{"formula": "bare Ru(0001) versus amorphous Al2O3 with 7.2 OH per nm²", "case": "initial uptake of bis(ethylcyclopentadienyl)ruthenium after the inhibitor butanal (100 Pa; a full layer wherever it stays), precursor at 10 Pa", "xc": "transition-state theory on optB88-vdW//r²SCAN+rVV10 (no better than guessing on published processes)", "remark": "r2SCAN+rVV10 missed its lab check on sticking probabilities; first steps on ideal surfaces, not a film's selectivity; one patch of a glass that a learned potential made; the limits are for a further step that takes 1 s or no time; the slab has a lower form; this approach missed its lab check on selectivity; uptake on Al2O3 is rough; uptake on Ru(0001) is rough", "lower estimate of log10 of the relative uptake rate, Ru(0001) vs. Al2O3, at T = 150 °C": -11.0, "upper bound on log10 of the uptake-rate ratio, Ru(0001) to Al2O3, at 150 °C": 3.1}